Relaxed structures from a DFT study of these cases:
- Si(NCO)4 adsorbed on bare Ru(0001)
- the reaction Si(NCO)4 → Si(NCO)3* + NCO* on bare Ru(0001)

They can include metastable forms and reference structures, such as a clean host or a free molecule. Learned potentials proposed many of the starting structures, and made any amorphous part.

A slab (C4N4O4Ru64Si), relaxed in r2SCAN+rVV10 with the first 32 atoms held:
77
Lattice="10.788 0 0 -5.394 9.3427 0 0 0 27.5" pbc="T T F"
Ru 0 1.557 6
Ru 2.697 1.557 6
Ru 5.394 1.557 6
Ru 8.091 1.557 6
Ru -1.348 3.893 6
Ru 1.348 3.893 6
Ru 4.045 3.893 6
Ru 6.743 3.893 6
Ru -2.697 6.228 6
Ru 0 6.228 6
Ru 2.697 6.228 6
Ru 5.394 6.228 6
Ru -4.045 8.564 6
Ru -1.348 8.564 6
Ru 1.348 8.564 6
Ru 4.045 8.564 6
Ru 1.348 0.779 8.126
Ru 4.045 0.779 8.126
Ru 6.743 0.779 8.126
Ru 9.44 0.779 8.126
Ru 0 3.114 8.126
Ru 2.697 3.114 8.126
Ru 5.394 3.114 8.126
Ru 8.091 3.114 8.126
Ru -1.348 5.45 8.126
Ru 1.348 5.45 8.126
Ru 4.045 5.45 8.126
Ru 6.743 5.45 8.126
Ru -2.697 7.786 8.126
Ru 0 7.786 8.126
Ru 2.697 7.786 8.126
Ru 5.394 7.786 8.126
Ru 0.019 1.579 10.233
Ru 2.712 1.572 10.245
Ru 8.067 1.57 10.222
Ru 6.721 3.892 10.227
Ru -2.702 6.224 10.237
Ru 0.001 6.233 10.25
Ru -4.035 8.546 10.241
Ru -1.35 8.563 10.244
Ru 5.403 1.56 10.268
Ru -1.346 3.899 10.251
Ru 1.343 3.891 10.274
Ru 4.029 3.902 10.269
Ru 2.693 6.223 10.266
Ru 5.392 6.234 10.254
Ru 4.033 8.53 10.256
Ru 1.341 8.577 10.279
Ru 9.469 0.803 12.214
Ru 1.361 0.757 12.285
Ru 4.066 0.79 12.295
Ru 2.701 3.123 12.308
Ru 5.343 3.131 12.3
Ru 8.083 3.199 12.318
Ru 1.329 5.431 12.3
Ru 4.059 5.447 12.301
Ru 6.738 5.419 12.299
Ru -1.352 5.477 12.303
Ru 2.655 7.733 12.338
Ru -0.028 7.785 12.302
Ru 5.406 7.836 12.346
Ru 6.719 0.8 12.373
Ru -0.036 3.058 12.398
Ru -2.663 7.753 12.392
C 8.403 1.947 13.868
N -4.618 9.025 14.008
N -1.033 1.79 14.109
C -3.442 8.289 14.233
O 7.452 1.267 14.393
O 2.452 7.592 14.763
Si -0.186 0.632 15.105
O -2.948 8.028 15.299
C 3.256 8.268 15.298
N 4.076 8.93 15.875
N 0.759 1.406 16.264
C 1.803 2.014 16.305
O 2.794 2.61 16.41

A slab (C4N4O4Ru64Si), relaxed in r2SCAN+rVV10 with the first 32 atoms held:
77
Lattice="10.788 0 0 -5.394 9.3427 0 0 0 27.5" pbc="T T F"
Ru 0 1.557 6
Ru 2.697 1.557 6
Ru 5.394 1.557 6
Ru 8.091 1.557 6
Ru -1.348 3.893 6
Ru 1.348 3.893 6
Ru 4.045 3.893 6
Ru 6.743 3.893 6
Ru -2.697 6.228 6
Ru 0 6.228 6
Ru 2.697 6.228 6
Ru 5.394 6.228 6
Ru -4.045 8.564 6
Ru -1.348 8.564 6
Ru 1.348 8.564 6
Ru 4.045 8.564 6
Ru 1.348 0.779 8.126
Ru 4.045 0.779 8.126
Ru 6.743 0.779 8.126
Ru 9.44 0.779 8.126
Ru 0 3.114 8.126
Ru 2.697 3.114 8.126
Ru 5.394 3.114 8.126
Ru 8.091 3.114 8.126
Ru -1.348 5.45 8.126
Ru 1.348 5.45 8.126
Ru 4.045 5.45 8.126
Ru 6.743 5.45 8.126
Ru -2.697 7.786 8.126
Ru 0 7.786 8.126
Ru 2.697 7.786 8.126
Ru 5.394 7.786 8.126
Ru -1.357 3.912 10.247
Ru 4.062 3.899 10.216
Ru -2.698 6.232 10.237
Ru 0.005 6.225 10.236
Ru 4.046 8.549 10.247
Ru -4.049 8.558 10.247
Ru 1.347 8.567 10.245
Ru 0.003 1.559 10.263
Ru 2.694 1.556 10.254
Ru 5.392 1.562 10.258
Ru 8.085 1.564 10.276
Ru 1.35 3.89 10.25
Ru 6.744 3.887 10.256
Ru 2.705 6.224 10.252
Ru 5.385 6.234 10.259
Ru -1.352 8.563 10.251
Ru 9.389 0.697 12.327
Ru 1.345 0.789 12.349
Ru 4.06 0.758 12.303
Ru 6.695 0.772 12.296
Ru 2.716 3.124 12.332
Ru 5.418 3.11 12.298
Ru 1.364 5.485 12.299
Ru 4.048 5.45 12.297
Ru 6.721 5.464 12.295
Ru 2.671 7.74 12.281
Ru 5.402 7.743 12.293
Ru -2.699 7.795 12.293
Ru -0.002 7.788 12.298
Ru 0.003 3.077 12.415
Ru 8.079 3.088 12.358
Ru -1.356 5.506 12.352
N -1.417 3.319 14.038
N 0.948 2.001 14.07
C -1.349 4.718 14.245
C 2.124 2.769 14.268
N 9.415 0.659 14.593
Si -0.539 2.13 14.964
C 3.505 9.084 15.216
O 2.541 3.131 15.337
O -1.234 5.254 15.319
O 3.008 8.195 15.76
N -0.429 2.368 16.615
C 0.019 3.179 17.399
O 0.414 3.9 18.211

A slab (C4N4O4Ru64Si), relaxed in r2SCAN+rVV10 with the first 32 atoms held:
77
Lattice="10.788 0 0 -5.394 9.3427 0 0 0 27.5" pbc="T T F"
Ru 0 1.557 6
Ru 2.697 1.557 6
Ru 5.394 1.557 6
Ru 8.091 1.557 6
Ru -1.348 3.893 6
Ru 1.348 3.893 6
Ru 4.045 3.893 6
Ru 6.743 3.893 6
Ru -2.697 6.228 6
Ru 0 6.228 6
Ru 2.697 6.228 6
Ru 5.394 6.228 6
Ru -4.045 8.564 6
Ru -1.348 8.564 6
Ru 1.348 8.564 6
Ru 4.045 8.564 6
Ru 1.348 0.779 8.126
Ru 4.045 0.779 8.126
Ru 6.743 0.779 8.126
Ru 9.44 0.779 8.126
Ru 0 3.114 8.126
Ru 2.697 3.114 8.126
Ru 5.394 3.114 8.126
Ru 8.091 3.114 8.126
Ru -1.348 5.45 8.126
Ru 1.348 5.45 8.126
Ru 4.045 5.45 8.126
Ru 6.743 5.45 8.126
Ru -2.697 7.786 8.126
Ru 0 7.786 8.126
Ru 2.697 7.786 8.126
Ru 5.394 7.786 8.126
Ru -0.024 1.564 10.24
Ru 2.707 1.578 10.241
Ru 1.348 3.898 10.245
Ru 4.056 3.892 10.241
Ru 6.745 3.879 10.211
Ru -2.702 6.204 10.241
Ru -4.063 8.566 10.228
Ru 5.385 1.555 10.263
Ru 8.088 1.551 10.264
Ru -1.365 3.898 10.259
Ru -0.004 6.23 10.265
Ru 2.695 6.232 10.252
Ru 5.397 6.228 10.264
Ru -1.326 8.574 10.268
Ru 1.348 8.563 10.268
Ru 4.035 8.567 10.262
Ru 1.365 0.801 12.27
Ru 6.745 0.794 12.301
Ru 9.418 0.795 12.306
Ru -0.034 3.14 12.291
Ru 5.413 3.129 12.3
Ru 8.092 3.105 12.302
Ru -1.332 5.416 12.299
Ru 1.353 5.435 12.3
Ru 4.016 5.439 12.307
Ru -2.742 7.755 12.256
Ru 0.033 7.771 12.34
Ru 2.715 7.786 12.303
Ru 3.988 0.779 12.354
Ru 2.704 3.179 12.39
Ru 6.725 5.434 12.369
Ru 5.447 7.809 12.365
N 2.549 0.846 14.014
N -3.915 7.676 14.035
C 2.607 2.229 14.227
C 6.838 6.286 14.249
O 0.156 7.662 14.79
Si -3.304 8.909 15.107
O 2.581 2.81 15.282
O 6.905 5.723 15.31
C -0.858 7.987 15.3
N -1.872 8.308 15.856
N 0.995 0.072 16.279
C -0.085 0.618 16.299
O 9.666 1.133 16.381

A slab (C4N4O4Ru64Si), relaxed in r2SCAN+rVV10 with the first 32 atoms held:
77
Lattice="10.788 0 0 -5.394 9.3427 0 0 0 27.5" pbc="T T F"
Ru 0 1.557 6
Ru 2.697 1.557 6
Ru 5.394 1.557 6
Ru 8.091 1.557 6
Ru -1.348 3.893 6
Ru 1.348 3.893 6
Ru 4.045 3.893 6
Ru 6.743 3.893 6
Ru -2.697 6.228 6
Ru 0 6.228 6
Ru 2.697 6.228 6
Ru 5.394 6.228 6
Ru -4.045 8.564 6
Ru -1.348 8.564 6
Ru 1.348 8.564 6
Ru 4.045 8.564 6
Ru 1.348 0.779 8.126
Ru 4.045 0.779 8.126
Ru 6.743 0.779 8.126
Ru 9.44 0.779 8.126
Ru 0 3.114 8.126
Ru 2.697 3.114 8.126
Ru 5.394 3.114 8.126
Ru 8.091 3.114 8.126
Ru -1.348 5.45 8.126
Ru 1.348 5.45 8.126
Ru 4.045 5.45 8.126
Ru 6.743 5.45 8.126
Ru -2.697 7.786 8.126
Ru 0 7.786 8.126
Ru 2.697 7.786 8.126
Ru 5.394 7.786 8.126
Ru 2.691 1.563 10.249
Ru 5.396 1.57 10.246
Ru 8.075 1.573 10.238
Ru 4.057 3.904 10.219
Ru 6.738 3.894 10.25
Ru -2.695 6.228 10.231
Ru -0.007 6.228 10.25
Ru -4.036 8.551 10.243
Ru -1.352 8.575 10.229
Ru -0.001 1.555 10.27
Ru -1.354 3.897 10.264
Ru 1.348 3.898 10.253
Ru 2.696 6.229 10.26
Ru 5.39 6.24 10.258
Ru 1.352 8.571 10.252
Ru 4.044 8.566 10.267
Ru 6.671 0.746 12.286
Ru 4.084 0.779 12.287
Ru 0.041 3.124 12.345
Ru 2.714 3.126 12.331
Ru 5.36 3.132 12.286
Ru 8.037 3.168 12.32
Ru 6.733 5.444 12.283
Ru -1.333 5.463 12.292
Ru 1.332 5.478 12.301
Ru 4.056 5.475 12.293
Ru -2.65 7.753 12.349
Ru -0.011 7.786 12.291
Ru 2.664 7.753 12.3
Ru 1.324 0.803 12.423
Ru 9.364 0.762 12.392
Ru 5.364 7.803 12.355
N -4.558 8.778 14.04
C 8.585 1.707 14.127
N 0.874 2.142 14.072
C -3.331 8.123 14.246
C 2.115 2.781 14.271
O 7.884 2.66 14.467
N 9.338 0.786 14.592
Si 0.213 0.782 14.974
O 2.651 2.979 15.329
O -2.804 7.916 15.308
N 0.554 0.751 16.606
C 1.487 0.729 17.381
O 2.321 0.709 18.18

A slab (C4N4O4Ru64Si), relaxed in r2SCAN+rVV10 with the first 32 atoms held:
77
Lattice="10.788 0 0 -5.394 9.3427 0 0 0 27.5" pbc="T T F"
Ru 0 1.557 6
Ru 2.697 1.557 6
Ru 5.394 1.557 6
Ru 8.091 1.557 6
Ru -1.348 3.893 6
Ru 1.348 3.893 6
Ru 4.045 3.893 6
Ru 6.743 3.893 6
Ru -2.697 6.228 6
Ru 0 6.228 6
Ru 2.697 6.228 6
Ru 5.394 6.228 6
Ru -4.045 8.564 6
Ru -1.348 8.564 6
Ru 1.348 8.564 6
Ru 4.045 8.564 6
Ru 1.348 0.779 8.126
Ru 4.045 0.779 8.126
Ru 6.743 0.779 8.126
Ru 9.44 0.779 8.126
Ru 0 3.114 8.126
Ru 2.697 3.114 8.126
Ru 5.394 3.114 8.126
Ru 8.091 3.114 8.126
Ru -1.348 5.45 8.126
Ru 1.348 5.45 8.126
Ru 4.045 5.45 8.126
Ru 6.743 5.45 8.126
Ru -2.697 7.786 8.126
Ru 0 7.786 8.126
Ru 2.697 7.786 8.126
Ru 5.394 7.786 8.126
Ru 0.019 1.579 10.233
Ru 2.713 1.572 10.245
Ru 8.067 1.57 10.222
Ru 6.721 3.892 10.227
Ru -2.702 6.224 10.237
Ru 0.001 6.233 10.25
Ru -4.036 8.546 10.24
Ru -1.35 8.564 10.244
Ru 5.403 1.559 10.269
Ru -1.346 3.899 10.25
Ru 1.343 3.892 10.274
Ru 4.029 3.902 10.268
Ru 2.693 6.223 10.267
Ru 5.393 6.235 10.255
Ru 4.033 8.529 10.255
Ru 1.341 8.577 10.279
Ru 9.469 0.803 12.213
Ru 1.361 0.756 12.284
Ru 4.065 0.791 12.295
Ru 2.702 3.123 12.309
Ru 5.342 3.131 12.299
Ru 8.082 3.2 12.319
Ru 1.329 5.433 12.301
Ru 4.058 5.445 12.301
Ru 6.739 5.419 12.299
Ru -1.353 5.477 12.303
Ru 2.656 7.734 12.338
Ru -0.029 7.785 12.302
Ru 5.406 7.837 12.345
Ru 6.719 0.8 12.373
Ru -0.036 3.057 12.396
Ru -2.661 7.752 12.394
C 8.4 1.946 13.868
N -4.617 9.028 14.007
N 9.753 1.79 14.106
C -3.45 8.28 14.233
O 7.451 1.265 14.394
O 2.463 7.592 14.772
Si -0.184 0.637 15.103
O -2.963 8.003 15.299
C 3.265 8.27 15.306
N 4.084 8.935 15.881
N 0.766 1.422 16.253
C 1.74 2.139 16.253
O 2.668 2.832 16.323

A slab (C4N4O4Ru64Si), relaxed in r2SCAN+rVV10 with the first 32 atoms held:
77
Lattice="10.788 0 0 -5.394 9.3427 0 0 0 27.5" pbc="T T F"
Ru 0 1.557 6
Ru 2.697 1.557 6
Ru 5.394 1.557 6
Ru 8.091 1.557 6
Ru -1.348 3.893 6
Ru 1.348 3.893 6
Ru 4.045 3.893 6
Ru 6.743 3.893 6
Ru -2.697 6.228 6
Ru 0 6.228 6
Ru 2.697 6.228 6
Ru 5.394 6.228 6
Ru -4.045 8.564 6
Ru -1.348 8.564 6
Ru 1.348 8.564 6
Ru 4.045 8.564 6
Ru 1.348 0.779 8.126
Ru 4.045 0.779 8.126
Ru 6.743 0.779 8.126
Ru 9.44 0.779 8.126
Ru 0 3.114 8.126
Ru 2.697 3.114 8.126
Ru 5.394 3.114 8.126
Ru 8.091 3.114 8.126
Ru -1.348 5.45 8.126
Ru 1.348 5.45 8.126
Ru 4.045 5.45 8.126
Ru 6.743 5.45 8.126
Ru -2.697 7.786 8.126
Ru 0 7.786 8.126
Ru 2.697 7.786 8.126
Ru 5.394 7.786 8.126
Ru 2.692 1.533 10.241
Ru 1.332 3.896 10.228
Ru -0.025 6.235 10.239
Ru 2.708 6.249 10.24
Ru -4.043 8.549 10.212
Ru 1.348 8.569 10.243
Ru 4.056 8.565 10.242
Ru 0.003 1.557 10.265
Ru 5.391 1.558 10.264
Ru 8.09 1.56 10.252
Ru -1.359 3.895 10.262
Ru 4.068 3.902 10.269
Ru 6.742 3.892 10.268
Ru -2.699 6.222 10.263
Ru 5.385 6.227 10.264
Ru -1.365 8.57 10.259
Ru 4.063 0.744 12.299
Ru 6.747 0.761 12.3
Ru 9.41 0.769 12.308
Ru 2.653 3.084 12.257
Ru 5.428 3.099 12.341
Ru 8.108 3.114 12.303
Ru -1.37 5.466 12.305
Ru 1.364 5.474 12.27
Ru 6.747 5.465 12.301
Ru -2.695 7.777 12.302
Ru -0.033 7.81 12.291
Ru 5.413 7.799 12.301
Ru 1.332 0.762 12.369
Ru 0.053 3.138 12.366
Ru 3.987 5.449 12.356
Ru 2.704 7.85 12.389
N 1.473 3.007 14.036
N 2.548 5.519 14.013
C 1.439 1.616 14.25
C 2.614 6.903 14.229
O 5.556 2.994 14.784
Si 2.09 4.238 15.105
O 1.499 1.053 15.311
C 4.54 3.316 15.292
O 2.597 7.478 15.286
N 3.525 3.633 15.845
N 1.003 4.746 16.283
C -0.053 5.335 16.329
O -1.066 5.889 16.439

A slab (C4N4O4Ru64Si), relaxed in r2SCAN+rVV10 with the first 32 atoms held:
77
Lattice="10.788 0 0 -5.394 9.3427 0 0 0 27.5" pbc="T T F"
Ru 0 1.557 6
Ru 2.697 1.557 6
Ru 5.394 1.557 6
Ru 8.091 1.557 6
Ru -1.348 3.893 6
Ru 1.348 3.893 6
Ru 4.045 3.893 6
Ru 6.743 3.893 6
Ru -2.697 6.228 6
Ru 0 6.228 6
Ru 2.697 6.228 6
Ru 5.394 6.228 6
Ru -4.045 8.564 6
Ru -1.348 8.564 6
Ru 1.348 8.564 6
Ru 4.045 8.564 6
Ru 1.348 0.779 8.126
Ru 4.045 0.779 8.126
Ru 6.743 0.779 8.126
Ru 9.44 0.779 8.126
Ru 0 3.114 8.126
Ru 2.697 3.114 8.126
Ru 5.394 3.114 8.126
Ru 8.091 3.114 8.126
Ru -1.348 5.45 8.126
Ru 1.348 5.45 8.126
Ru 4.045 5.45 8.126
Ru 6.743 5.45 8.126
Ru -2.697 7.786 8.126
Ru 0 7.786 8.126
Ru 2.697 7.786 8.126
Ru 5.394 7.786 8.126
Ru 0.023 1.57 10.234
Ru 8.065 1.576 10.21
Ru -1.342 3.897 10.25
Ru 6.718 3.884 10.221
Ru -2.694 6.224 10.248
Ru 5.388 6.239 10.23
Ru 4.045 8.531 10.242
Ru 2.706 1.569 10.253
Ru 5.394 1.554 10.266
Ru 1.342 3.885 10.262
Ru 4.032 3.898 10.266
Ru 0.001 6.234 10.252
Ru 2.705 6.233 10.266
Ru -4.054 8.559 10.27
Ru -1.343 8.564 10.252
Ru 1.342 8.57 10.272
Ru 9.455 0.805 12.213
Ru 1.436 0.796 12.346
Ru 4.078 0.782 12.287
Ru 2.718 3.146 12.303
Ru 5.344 3.115 12.293
Ru 8.078 3.189 12.311
Ru -1.308 5.446 12.298
Ru 1.35 5.45 12.299
Ru 4.01 5.447 12.311
Ru 6.744 5.457 12.297
Ru -2.674 7.739 12.315
Ru 2.681 7.733 12.307
Ru -0.005 7.781 12.304
Ru 6.722 0.786 12.376
Ru -0.044 3.063 12.395
Ru 5.378 7.807 12.495
C 8.376 1.94 13.874
N 6.772 6.912 13.873
N 9.724 1.77 14.104
Si 10.467 0.139 14.344
O 7.44 1.224 14.385
N 1.346 0.647 14.593
C -3.791 6.779 15.072
C 2.077 1.263 15.349
N 4.537 8.766 15.799
O 2.825 1.817 16.036
C 3.545 8.162 16.145
O -3.569 6.661 16.205
O 2.625 7.571 16.534
